According to r2SCAN, Ti13In3 (Amm2) has a first-neighbor distance r(Ti–Ti) of 2.72 Å and a shortest Ti–In bond length of 2.89 Å.

At the r2SCAN level, SrPdAs₂ (Cmcm) shows a shortest Pd–As bond length of 2.52 Å and a shortest Sr–As bond length of 3.28 Å.

According to r2SCAN, Ag₄In (I4/m) has a first-neighbor distance r(Ag–Ag) of 2.92 Å and a shortest Ag–In bond length of 2.93 Å.

At the r²SCAN+U level, MnGeO₃ (Pmma) shows a shortest Ge–O bond length of 1.90 Å and a shortest Mn–O bond length of 2.08 Å.

At the r²SCAN+rVV10 level, Cu₂Sn₂Cl₇ (C2/m) shows a shortest Cu–Cl bond length of 2.24 Å and a shortest Sn–Cl bond length of 2.74 Å.

According to r²SCAN+rVV10, CsNdHgTe3 (Cmcm) has a shortest Hg–Te bond length of 2.80 Å, a shortest Nd–Te bond length of 3.19 Å and a shortest Cs–Te bond length of 3.81 Å.

At the r2SCAN level, LaNb₂Fe₉ (R3̄m) shows a first-neighbor distance r(Fe–Fe) of 2.40 Å, a shortest Nb–Fe bond length of 2.82 Å and a shortest La–Fe bond length of 2.89 Å.

According to r²SCAN+rVV10, Sr2MnAu3Sb4 (P-4m2) has a shortest Au–Sb bond length of 2.65 Å, a shortest Mn–Sb bond length of 2.79 Å and a shortest Sr–Au bond length of 3.55 Å.